Computed values

Q: What does r2SCAN+rVV10 give for C$_{26}$H$_{16}$CuN$_4$O$_4$ (P$\bar{1}$)?
A: The main component V$_{zz}$ of the EFG tensor at Cu is -3.92 ×10²¹ V/m², the Cu quadrupolar asymmetry parameter η$_Q$ is 0.20, the absolute value of eQV_zz/h at the copper nucleus is 20.9 MHz and the max. NQR freq. (Cu) is 10.5 MHz.

Q: What does r2SCAN+U give for Rb$_3$Mn$_2$PaO$_8$ (C2)?
A: The Rb 4p orbital occupancy per atom is 6.0, the centroid of the occupied Rb 4p PDOS (E$_{VBM}$ = 0) is -10.37 eV, the Mn 3d orbital occupancy per atom is 4.9, the centroid of the occupied Mn 3d PDOS (E$_{VBM}$ = 0) is -4.23 eV, the Pa 6d orbital occupancy per atom is 1.7 and the centroid of the occupied Pa 6d PDOS (E$_{VBM}$ = 0) is -4.30 eV.

Task: estimate the r2SCAN meta-GGA result for ZrRh2IrB (P4/mmm).
Answer: B 2p orbital occupancy per atom 2.5 and boron 2p band centre (filled states only, Fermi level at zero) -5.65 eV

Q: What does HSE06 hybrid DFT give for La3TiO4Cl5 (Pnma)?
A: The calculated bandgap energy is 5.13 eV.